Computed values

- near-interfacial oxygen vacancy in the SiO2/Si(111) system, interface 1, depth 4.5 Å into a-SiO2, 2 silicon neighbors: HSE06 (remark: one site in one model; one charge is only metastable; this method missed its lab check) Et − Ev (+2/+1), Si -0.61 eV, CTL (+2/+1) depth below the Si CBM 1.73 eV, Fermi level above the amorphous SiO2 VBM at which charge states +2 and +1 have equal formation energy 2.95 eV, conduction band minimum of amorphous SiO2 minus the (+2/+1) charge transition level 4.53 eV, Et − Ev (+2/0), Si -1.23 eV, CTL (+2/0) depth below the Si CBM 2.36 eV